- delafossite copper indium oxide in R-3m, shear strain of +3.6% between the [11-20] and [1-100] directions: DFT-LDA calculated E_gap 0.28 eV